Calculated properties

crystal, case, theory, remark, result
fluorine substituting for oxygen in amorphous indium zinc oxide with In:Zn = 1:2, "at an O site originally bonded to Zn at 1.92 Å, Zn at 1.99 Å, Zn at 2.08 Å, In at 2.10 Å", HISS, a learned potential made the glass; not checked against measurements; one site in one model; a lower form of another sort isn't counted, reaction energy ΔE for V_O (charge 0) + ½F2 → filled site (charge +1) with EF at the conduction band minimum (negative if favourable) -3.67 eV; reaction energy ΔE for V_O (charge +2) + ½F2 → filled site (charge +1) with EF at the conduction band minimum (negative if favourable) -4.12 eV
"tricarbonyl(1,3-cyclohexadiene)ruthenium adsorbed on amorphous SiO2 with 2.1 OSiMe3 and 2.1 OH per nm²", "coverage 0.69 per nm², intact", r2SCAN+rVV10, "one small patch, and a learned potential made the glass; the surface is metastable, as it has a lower form", minimum non-bonding separation of adsorbate H from surface O 2.43 Å; largest-magnitude change in Ru-C bond length on adsorption (signed) -0.010 Å
otherwise H-saturated Si(110) surface, "band of the scissor of SiH2 bonded to Cl and Ge (one mode per cell) at the reacting site before the step SiH2Cl* → SiH* + HCl(g) (at two bonded surface atoms (Ge-SiH2Cl and Ge-H)), 1.3 nm² cell", PBEsol, -, harmonic frequency 865 1/cm
monoclinic HfO2(-111) with hydroxyl coverages of 2.3 OH/nm² (terminal) and 2.3 OH/nm² (bridging), "reaction O-Hf(NMe2)3* + O3 → O-Hf(NMe2)2(NMeCH2-OOOH)* (oxidant's insertion; following O-H* + Hf(NMe2)4 → O-Hf(NMe2)3* + HNMe2; the grafted Hf is bonded to two O of the surface), 1.31 nm² cell", HSE06-D3(BJ)//r2SCAN+rVV10, not checked against measurements; an electron probably moves on adsorption; its electronic state is in doubt; the surface has already gained unpaired spins, "energy of adsorption before reaction, with negative values for bound states -1.26 eV"